First-principles data

monoclinic Ga2O3, sodium replacing gallium, Wyckoff letter i, multiplicity 4, bonded to 6 O, mean bond length 1.99 Å | HSE06 hybrid DFT | displacement of Na from the lattice site in charge state +1: 0.07 Å | minimum Na–O interatomic distance in charge state 0: 2.10 Å | displacement of Na from the lattice site in charge state 0: 0.06 Å